Computed values

cubic Ga$_{7}$AlAs$_{8}$ (F$\bar{4}$3m), O-for-As substitution, ordered alloy, 16e site, 1Al+3Ga neighbours, mean bond 2.45 Å, μ$_{i}$ set to the pure elemental phases; rev-vdW-DF2 with HSE06 band edges (remark: not checked against measurements); formation energy with Fermi level in mid gap -1.21 eV; most stable charge with Fermi level in mid gap 1 e
AlN(0001) carrying 3 F per 4 outermost Al, recoil ejection of AlF2 from the surface, outward normal recoil on the AlF$_{2}$ moiety as a whole, bridging ligands shared with neighbours included, surface coordination 3 Al-N/2 F-Al, Al 1.69 Å down from the highest atom, 1.00 nm² surface cell, 0 K; HSE06 on r2SCAN geometries (remark: not checked against measurements); frozen-atom removal energy (to take neutral AlF2 far away with every atom frozen) 13.84 eV